DFT results

GGA-PBEsol gives Ca2CuSi in Fm-3m a volume of 21.6 Å³/atom.